Computed values

formula	space group	system	theory	remark	result
gaseous [CuBr]2	-	name: copper monobromide dimer	G0W0@ωB97X-D3(BJ)//ωB97X-D3(BJ)	not checked against measurements	binding energy of occupied level 13 counted down from the HOMO, degenerate levels counted once 12.9 eV; binding energy of occupied level 14 counted down from the HOMO, degenerate levels counted once 23.5 eV
bare monoclinic HfO2(-111)	-	reaction AlCl3 → AlCl2* + Cl* (dissociative adsorption), 1.31 nm² cell	r2SCAN+rVV10	the saddle covers only a later part of the step; charges from the smooth valence density	Bader atomic charge on the reacting O centre at the saddle point -1.47 e; Bader atomic charge on the reacting Hf centre at the saddle point 2.65 e; Bader atomic charge on the reacting Al centre at the saddle point 2.44 e; Bader atomic charge on the reacting Cl centre at the saddle point -0.71 e
4H-silicon carbide	-	C-site vacancy adjacent to interstitial H, C_k site, net magnetic moment 1 μB when the charge is 0 and 0 μB when it is -1	HSE06 hybrid DFT	such barriers missed their lab check, and real ones can be far lower	classical electron-capture energy barrier from the crossing of the configuration-coordinate curves, initial charge 0 0.01 eV; Marcus electron-capture barrier, q = 0 0.01 eV
clean InAs(110)	-	etch step *InBr2 + Br2(g) → *InBr2-Br + Br (on 1 As), where Br is shared with In (Br2 splitting its Br-Br bond; once the site has reacted with 2 Br2), periodic surface cell, 1.57 nm² in area	rev-vdW-DF2//r2SCAN+rVV10	not checked against measurements; a higher saddle may lie on the way; a lower path may exist; the saddle covers only a later part of the step; the saddle covers only part of the step; the saddle may be that of another motion	reverse barrier 1.61 eV
reaction Rh(acac)(cod)* → Rh(cod)* + acac* on Rh(111) precovered with 5.7 CO per nm²	-	1.57 nm² cell, acac: acetylacetonate, cod: 1,5-cyclooctadiene	rev-vdW-DF2	DFT didn't follow the whole path	rhodium-oxygen distance in the activated complex (bond being broken) 2.69 Å; magnitude of the imaginary vibrational wavenumber at the saddle point, slab kept rigid 47 cm^-1; q<sub>ads</sub>(TS), net Bader charge 0.30 e; zero-point energy correction to the forward activation energy -0.03 eV
vacant In site near the interface of HfO<sub>2</sub> with In-terminated InAs(001)	-	in InAs, 1.0 Å from HfO<sub>2</sub>/InAs interface 2, lower cation-terminated InAs(001) face, site coordinated by 2 As and 2 O	HSE06 hybrid DFT	one site in one model; one charge is only metastable; the defect moves or rebonds away from this site; this method missed its lab check; includes rebonding	vertical charge transition level above the InAs VBM (charge 0 → +1) 0.35 eV; E<sub>rel</sub> (q: 0 → +1, after the vertical transition) 0.63 eV; offset ΔQ of the potential energy minima in the configuration coordinate diagram, +1/0 18.2 amu^½ Å
glassy Y<sub>2</sub>Si<sub>2</sub>O<sub>7</sub>	-	one H2 molecule, static geometry at the minimum-energy site of one simulation cell, centre 2.52 Å from the closest atom of the guest-free glass, closest contact H···O = 2.38 Å	r2SCAN+rVV10	a learned potential made the glass	net molecular charge (Bader) 0.00 e; guest molecule bond length 0.751 Å; maximum displacement magnitude among the glass matrix atoms 0.10 Å; strain energy stored in the glass 0.03 eV
cubic yttrium oxide	Ia-3, #206	Al incorporated on the Y sublattice, charge -1, spin 1/2, on the Y site with 6 O at a mean 2.28 Å, about C1 symmetry, nucleus: Y with 6 O at 2.22 to 2.47 Å, with the most spin	r2SCAN on HSE06 geometries	-	local spin population from Voronoi analysis 0.204 electrons
bare tetragonal SrTiO3(001), SrO-ended	-	ordered monolayer of the phosphonic acid C18H39O3P (R-PO(OH)2 → RPO3H* + H*, R = octadecyl, H* on a surface anion), 3.3 molecules per nm², 1 per cell	rev-vdW-DF2	this kind of calculation missed its lab check; protons moved, so the layer isn't quite the equation's product; includes a rearrangement of the surface	d<sub>SAM</sub> (top uncoated-surface atom to top adsorbate atom, excl. H) 16.2 Å
amorphous InGaZnO_x (In/Ga/Zn molar ratio 2/1/2)	-	O atom (bonded to 2 In and 1 Zn; 2.80 Å from the defect) at an O vacancy (charge +2; the missing O was bonded to 2 In, 1 Ga and 1 Zn; nearest metals Ga at 1.6 Å, Zn at 2.1 Å, In at 2.6 Å, In at 2.8 Å and Zn at 3.4 Å)	HSE06 on r2SCAN geometries	such values missed their lab check; a learned potential made the glass	¹⁷O quadrupole coupling constant (C_Q) 6.26 MHz
an extra Ir atom in silicon-rich hydrogenated amorphous silicon nitride (SiN:H) with 13% H	-	charge -1, Fermi level at mid-gap, mean over cells' lowest sites	PBEsol on r2SCAN geometries	not checked against measurements; the glass is a bond-switching model	solution energy relative to bulk Ir 0.14 eV; insertion energy relative to an isolated Ir atom -8.24 eV
clean In<sub>2</sub>O<sub>3</sub>(111) slab with the bixbyite structure	-	ligand transfer O* + SiF4 → O-SiF3* + F*, which hands F to a top In atom (originally bonded to 5 O), periodic surface cell, 1.78 nm² in area	rev-vdW-DF2//r2SCAN+rVV10	not checked against measurements; a higher saddle may lie on the way; the ligand ends on another atom; the saddle covers only a later part of the step; the saddle covers only part of the step	reverse barrier 0.83 eV
Ru<sub>2</sub>Al<sub>3</sub>	I4/mmm, #139	freestanding 0.87 nm thick membrane with (110) surface orientation, made, 4 atomic layers thick, [1-10] transport direction, T = 300 K	PBEsol on rescaled r2SCAN geometries	not checked against measurements	Sharvin conductance per unit width 5.97 G₀/nm; ballistic conductance per unit cross-sectional area 0.532 ×10¹⁵ S/m²; area-normalized ballistic conductance relative to bulk 1.03; electrical conductivity normalized to the bulk value for the same constant relaxation time 0.690
clean GaAs(110)	-	surface As atom (bonded to 3 Ga, and to Sn of the adsorbate; 0.4 Å below the adsorbate-free surface's top heavy atom) beside intact adsorbed Sn(NMe2)4, adsorbed at a surface density of 0.74 × 10¹⁴ per cm²	HSE06 ΔSCF on r2SCAN+rVV10 geometries	its lab check passed, but had no case like this; partly dissociated, with a bond stretched by over 18%	binding energy offset of the arsenic 3d5/2 photoemission peak from the substrate's own peak -0.03 eV
silicon-I	-	substitutional Te impurity adjacent to a substitutional Te impurity, μ<sub>tot</sub>(q = +2) = 0 μB, μ<sub>tot</sub>(q = +1) = 1 μB	HSE06 hybrid DFT	it has rearranged away from the named sites; such values missed their lab check	PL FWHM (0 K, electron capture, initial charge +2) 0.05 eV; PL FWHM (0 K, hole capture, initial charge +1) 0.06 eV
a-GaZnO (Ga:Zn = 1:5)	-	O atom (neighbours Zn at 1.83 Å (which has 4 O), Zn at 1.90 Å (4 O), Zn at 1.90 Å (4 O); 3.15 Å from the defect) at an O vacancy (charge 0; the missing O was bonded to 4 Zn; nearest metals Zn at 1.4 Å, Zn at 1.9 Å, Zn at 1.9 Å, Ga at 3.3 Å and Zn at 3.5 Å)	r2SCAN with half a core hole	such values missed their lab check; a learned potential made the glass	O K-edge XANES onset shift (same atom, with defect minus without) -0.15 eV; E<sub>centroid</sub>(with defect) − E<sub>centroid</sub>(without defect) for the same atom's O K-edge absorption 0.03 eV
a-InZnO (In:Zn = 1:3)	-	Zn atom (bonded to 4 O; 3.97 Å from the defect) at interstitial H (charge -1; as H on metal; nearest metals Zn at 1.7 Å, In at 1.9 Å, Zn at 2.2 Å, In at 2.5 Å and Zn at 2.9 Å)	LAK on r2SCAN geometries	such values missed their lab check; a learned potential made the glass; usually not the lowest form at this charge	C_Q (e²qQ/h) of ⁶⁷Zn 26.5 MHz
ordered ZnSe<sub>0.25</sub>S<sub>0.75</sub>	P-43m, #215	vanadium incorporated on the Zn sublattice, alloy with an ordered atomic arrangement	HSE06 hybrid DFT	less sure for a partly filled d or f shell; the host's gap may be too narrow; this method missed its lab check	donor level (1+/0) above E<sub>v</sub> 1.62 eV; donor level (1+/0) below E<sub>c</sub> 1.42 eV
Si-Ge bond oxidation in SiGe (modeled as a Si(OH)<sub>2</sub>F-GeH<sub>3</sub> cluster) by peracetic acid (PAA) in aqueous solution	-	3 extra explicit H2O, [etchant] = 1 M, multistep oxidation pathway	r2SCAN-D4/SMD//B3LYP-D4	this method missed its lab check; the change with temperature is unreliable; ωB97M-V's barriers for Ge and SiGe are far above those from measured etch rates	log10(k<sub>Eyring</sub>/s⁻¹) per bond at 80 °C with 1 mol/L etchant 5.3
one Ar atom on suspended single-layer 1H-MoSe<sub>2</sub> with one upper-face Se replaced by O	-	-	HSE06-D3(BJ) on r2SCAN+rVV10 geometries	r2SCAN+rVV10 missed its lab check on the few such cases measured; bonds of the sheet break open; new bonds form within the sheet; partly strain, at r2SCAN+rVV10's lattice constant	energy of the penetration transition state with respect to the free gas 8.04 eV
anatase TiO<sub>2</sub>(001) fluorinated with 4.7 terminal F nm⁻², plus 1.6 HF nm⁻² adsorbed	-	reaction HF(g) → HF(surface, split or whole), periodic surface cell, 1.28 nm² in area	r2SCAN+rVV10	not checked against measurements; a rebuilt layer, which a real surface needn't reach	average reaction energy from zero to this coverage -1.35 eV; average reaction energy from 0.8 per nm² to this coverage -1.54 eV
As_Si at the coincidence-site interface between C54 TiSi<sub>2</sub>(001) and wz-AlN(000-1) terminated by N	-	0.79 nm² per solute atom, 4:9 coincidence of surface unit cells, 0.1° in-plane rotation, strain in AlN of 2.5% and 1.9%, a-axis shortest and c-axis longest	RPBE	the same calculation in r2SCAN missed its lab check; an idealized interface, with no sites tried inside the AlN; the conductor would break within itself first; the fracture surfaces are metastable	change in ideal work of separation per segregant atom, Rice-Wang thermodynamic model, segregant on the TiSi<sub>2</sub> fracture surface (negative if embrittling) -1.09 eV
the gas-phase reaction Hf(CH3O)(MeCp)2(CH3) + cyclo[OSiH2OSiH2OSiH2] → Hf(OSiH2OSiH2OSiH2CH3)(CH3O)(MeCp)2	-	second reactant: a molecular model of a siloxane ring of three Si; surface modeled: silica	ωB97X-D3(BJ)	-	d(Hf–C) of the broken bond in the product 6.39 Å; Mayer bond index for the cleaved Hf-C bond in the product 0.00; newly formed Hf–O bond distance in the product 2.01 Å; Mayer bond order between the newly bonded Hf and O atoms in the product 0.84; newly formed Si–C bond distance in the product 1.86 Å; Mayer bond order between the newly bonded Si and C atoms in the product 1.14
Si-O bond breaking by OH⁻(aq) in SiO<sub>2</sub> modeled as a Si(OH)F<sub>2</sub>-OSiH<sub>3</sub> cluster	-	2 added explicit waters, c(etchant) = 1 mol/L, along the associative path	DLPNO-CCSD(T)/CBS//B3LYP-D4 plus ωB97M-V/SMD solvation	this method missed its lab check	ΔG<sub>RC</sub> relative to isolated reactants (T = 25 °C) -47.7 kJ mol⁻¹; Gibbs energy change at 25 °C on going from the separated reactants to transition state 1 (Si-O formation accompanied by 2 H transfers) 11.3 kJ mol⁻¹; Gibbs free energy of the intermediate (adduct) relative to the separated reactants at 25 °C -65.2 kJ mol⁻¹; Gibbs free energy of TS2 (Si–O bond cleavage) relative to the separated reactants at 25 °C -11.3 kJ mol⁻¹; ΔG<sub>PC</sub> relative to isolated reactants (T = 25 °C) -53.8 kJ mol⁻¹
substitutional C on the Si site with added F near the SiO<sub>2</sub>/4H-SiC{0001} interface	-	0.8 Å inside 4H-SiC from interface 1, SiO<sub>2</sub>/4H-SiC on the (0001) Si face	HSE06 hybrid DFT	one site in one model; not checked against measurements	fluorine binding energy (positive when bound, relative to the free atom) for a charge-conserving reaction at q = 0 4.95 eV; fluorine binding energy (positive when bound, relative to the free atom) for a charge-conserving reaction at q = -1 3.91 eV; E<sub>bind</sub>(F) (isolated-atom reference, exothermic positive, E<sub>F</sub> at midgap of 4H-SiC) 4.95 eV; binding energy relative to an isolated F atom with the Fermi level at the conduction band minimum of 4H-SiC (positive = bound) 4.66 eV
wurtzite gallium nitride	P6<sub>3</sub>mc, #186	Cd incorporated on the Ga sublattice adjacent to Si incorporated on the Ga sublattice, charge 0, atom: Si with 4 N at 1.73 to 1.79 Å, part of the defect	HSE06 ΔSCF on r2SCAN geometries	such values missed their lab check; the frozen core may make Si's shifts 10 to 20% too large	Si 2p core-level binding energy shift relative to substitutional Si on the Ga site in charge state +1 -0.54 eV
CpIr(COD)/O<sub>2</sub>/H<sub>2</sub> thermal ALD process for Ir on Ir(111)	-	doses: 10 Pa for 2 s then 100 Pa for 10 s then 100 Pa for 10 s, with 5 s purges, cod: 1,5-cyclooctadiene	a mean-field microkinetic model on r2SCAN+rVV10//rev-vdW-DF2 (worse than guessing on published processes)	this model missed its lab check; the model has no sink for the precursor's carbon, so any that stays limits growth; no growth of Ir; that may be false, as this functional puts deposition too far uphill	net Ir GPC at 100 °C 0.00 atoms/nm²; net Ir GPC at 200 °C 0.00 atoms/nm²
beta-gallium oxide	C2/m, #12	Be incorporated on the Ga sublattice adjacent to Si incorporated on the Ga sublattice, charge 0, at a 4-fold site of Ga, C1 symmetry, local vibrational mode: the 2nd highest of 4	r2SCAN meta-GGA	its lab check passed, but had no case like this	harmonic vibrational frequency 875 cm^-1; harmonic frequency with the defect's ²⁸Si replaced by ³⁰Si 865 cm^-1; harmonic vibrational frequency with ¹⁸O substituted for ¹⁶O at an O site 1.65 Å from the defect Si atom 860 cm^-1
low-cristobalite SiO<sub>2</sub>(101) (single-silanol coverage: 4.9 nm⁻²)	-	band of the bend of OH bonded to Si (mixed with the motion of the slab's own bonds; Si-O stretch of OH bonded to Si; the lower in wavenumber of 2 such; 2 modes per cell) at the reacting site before the step O-HfCl3* + N2H4 → O-HfCl2(NHNH2)* + HCl (earlier: HfCl4 binds at O-H and loses Cl as HCl), computational cell 1.6 nm² in area	rev-vdW-DF2	not checked against measurements; less sure, as it couples to atoms that were held	infrared band strength per cell for out-of-plane polarisation 100 km/mol
cubic boron nitride	-	Be incorporated on the B sublattice adjacent to C incorporated on the N sublattice, charge -1, spin 1/2, about C3v symmetry, nucleus: C with 3 B at 1.55 Å and 1 Be at 1.82 Å, part of the defect and with the most spin	PBEsol on HSE06 geometries	-	carbon-13 contact hyperfine coupling 28.6 MHz; ¹³C anisotropic hyperfine parameter b (A∥ = a + 2b) 55.4 MHz; local spin population from Voronoi analysis 0.499 electrons
monoclinic ZrO2	P21/c	Mn on Zr's site, charge 0, spin 3/2, about C1 symmetry, nucleus: Zr with 7 O at 2.06 to 2.28 Å, 3.3 Å from the atom with the most spin	r2SCAN on HSE06 geometries	hardly checked against measurements for such a metal; the isotropic part lacks core polarization; in a test radical the isotropic part was over 25% off the all-electron value	Zr-91 spin-dipolar hyperfine constant A<sub>dip</sub> (A∥ = A<sub>iso</sub> + 2A_dip) -0.47 MHz
Mo2C	Pbcn	Cd on Mo's site, rich limits set by the pure elements or spontaneous vacancies, ignoring other compounds	PBEsol on r2SCAN geometries	not checked against measurements	defect formation energy of dissolved Cd, Mo-rich chemical potentials, bulk Cd reference 2.89 eV; defect formation energy of dissolved Cd, C-rich chemical potentials, bulk Cd reference 2.59 eV